Calculated properties

monoclinic hafnium dioxide, defect pair of interstitial H and Ca at the Hf position (Hᵢ–Ca_Hf), net spin 1 μB at charge +2 and 0 μB at charge +1; HISS (remark: the same atoms are lower as another defect; the host also self-traps holes; such values missed their lab check); vertical valence-band-to-defect transition energy, initial charge +2: 2.25 eV
diamond cubic Si [Fd-3m], C on Si's site next to interstitial N, net spin 1 μB at charge 0 and 0 μB at charge -1; HISS (remark: such values missed their lab check); vertical excitation energy from the defect level to the CBM, initial charge state -1: 0.32 eV; photon energy of vertical emission on hole capture at charge -1, if radiative: 1.10 eV